First-principles data

[HSE06] Au3Ag3K2S4 (space group P-3m1): theoretical bandgap energy = 2.24 eV
[r2SCAN] KGdBe2Ge2 (space group P-3m1): ΔEf = -0.35 eV atom⁻¹
[G₀W₀@HSE06] FeF2 (space group I-42d), start: HSE06: Eg (G0W0/HSE06) = 5.04 eV, minimum direct quasiparticle gap within a single spin channel (G_0W_0, HSE06 starting point) = 5.25 eV, CBM exchange splitting (G0W0, HSE06 starting point) = 0.00 eV, VBM spin splitting (G0W0, HSE06 starting point) = 0.00 eV
[r2SCAN] FeO(OH) (space group Pca21): magnetic moment = 0.00 μB/atom
[r2SCAN] ZnCdPt2 (space group P4/mmm): magnetic moment = 0.00 μB/atom
[r²SCAN+U] cubic perovskite potassium nickel trifluoride: calculated density = 3.97 g/cm³, E_hull (compound itself excluded from the hull) = -30 meV atom⁻¹; vs experiment: density = 3.986 g/cm³ (cubic perovskite, 298 K, X-ray density)
[PBE] CaCs6P2Te (space group R-3m): magnetic moment = 0.00 μB/atom
[PBE] Hf3Ge2B4 (space group P-6m2), without spin polarization: ΔEf = -0.74 eV atom⁻¹
[r2SCAN] Rh3LaSi2 (space group P6/mmm): ΔEf = -1.07 eV atom⁻¹
[r²SCAN+U] VP2O7 (space group Fdd2): maximum altermagnetic spin splitting = 0.00 eV, mean altermagnetic spin-splitting energy ⟨ΔE⟩ = 0.001 eV, energy gain of the most stable altermagnetic configuration over the lowest non-altermagnetic one = 0.2 meV per magnetic atom
[PBE] CaRu4B4 (space group P42/n): compression modulus = 214 GPa
[r²SCAN+rVV10] In7K3Cl10 (space group P1): calculated density = 3.32 g/cm³, cohesive energy Ec = 3.05 eV atom⁻¹
[r²SCAN+rVV10] Cs5AuP2 (space group P63/mmc): atomic volume = 39.4 A^3/atom
[r²SCAN+rVV10] GaEuHF4 (space group P4/nmm): theoretical bandgap energy = 0.44 eV
[r²SCAN+D4] BiCuS2 (space group Pnma): theoretical bandgap energy = 0.75 eV; vs experiment: band gap = 1.65 eV
[r2SCAN] Ba3IBr2F3 (space group P4/nmm): ΔEf = -3.36 eV atom⁻¹
[r²SCAN+rVV10] rubidium tribromide (space group P4/mmm): calculated density = 3.33 g/cm³, cohesive energy Ec = 2.30 eV atom⁻¹
[r2SCAN] Bi2Ti2Na2O (space group I4/mmm): calculated density = 6.40 g/cm³, E_hull (compound itself excluded from the hull) = -15 meV atom⁻¹, cohesive energy Ec = 3.81 eV atom⁻¹, electronic density of states at the Fermi level N(EF) = 0.25 per eV per atom
[HSE06] Lu4Sr3O9 (space group C2/m): theoretical bandgap energy = 4.81 eV
[HSE06, with the vacuum from r²SCAN+rVV10] ilmenite NaBiO3 (space group R-3), (0001) surface, against: water: ionization energy I from DFT-HSE06 = 6.86 eV, E_vac − EC (HSE06) = 4.18 eV
[PBE] Cr2CsNSe2 (space group Pmm2): magnetic moment = 0.00 μB/atom
[r2SCAN] RhCo2YSi2 (space group Imma): magnetic moment = 0.00 μB/atom
[PBE] Ca2Na2O3 (space group I41md): calculated density = 2.42 g/cm³, E_hull (compound itself excluded from the hull) = 107 meV atom⁻¹, cohesive energy Ec = 4.28 eV atom⁻¹
[HSE06] rhombohedral PbNb2O6 (space group R3m): ΔEf = -2.44 eV atom⁻¹
[PBE] AuNiGd (space group Imm2): magnetic moment = 0.00 μB/atom
[HSE06] FeK2H5 (space group Cm): theoretical bandgap energy = 2.79 eV
[PBE] CrBa3S5 (space group P63/mcm): atomic volume = 25.1 A^3/atom
[HSE06] ZrCsF5 (space group Imma): theoretical smallest direct gap = 8.81 eV
[r2SCAN] MoCrReB6 (space group P3m1): compression modulus = 307 GPa
[the learned potential PET-MAD, at its own relaxed structure and not DFT's] Ir2TiScGe2 (space group Pnma): MLIP-relaxed volume = 15.94 A^3/atom, MLIP formation energy (MLIP-relaxed structures) = -0.873 eV atom⁻¹, machine-learned force field energy above the hull of competing phases at MLFF-optimised geometries = 37 meV atom⁻¹
[r²SCAN+U] Fe5Na3O9 (space group P1): largest atomic magnetic moment = 3.71 Bohr magnetons, saturation magnetization = 0.00 T, energetic preference for ferromagnetism over the lowest-lying alternative ordering = -297 meV per magnetic atom
[r²SCAN+rVV10] Li2PdSb2 (space group P21/c): calculated density = 5.66 g/cm³, E_hull (compound itself excluded from the hull) = 46 meV atom⁻¹, cohesive energy Ec = 3.19 eV atom⁻¹